{"compound": "Fe7Ge(116) surface", "space_group": "I4/mmm, No. 139", "method": "r2SCAN", "work function [eV]": 4.53}
{"compound": "Ba2NpNbO6(10-1) surface", "space_group": "C2/m, No. 12", "method": "r2SCAN", "work function [eV]": 3.05}
{"compound": "Hf2RuOs(111) surface", "space_group": "Fm-3m, No. 225", "method": "r2SCAN+rVV10", "work function [eV]": 3.76}
{"compound": "Pd8Al(301) surface", "space_group": "I4/mmm, No. 139", "method": "r2SCAN", "work function [eV]": 5.06}
{"compound": "ordered Hf0.8Zr0.2N(100) surface", "space_group": "I4/m, No. 87", "method": "r2SCAN", "work function [eV]": 2.44}
{"compound": "Ca3Pd4Si4", "space_group": "Immm", "system": "(017) surface", "method": "r2SCAN", "work function [eV]": 3.86}
{"compound": "HoNiGa2(010) surface", "space_group": "Cmcm, No. 63", "system": "spin-restricted", "method": "r2SCAN", "work function [eV]": 3.02}
{"compound": "GeNbTe6(10-1) surface", "space_group": "C2/m, No. 12", "method": "r2SCAN+D4", "work function [eV]": 4.18}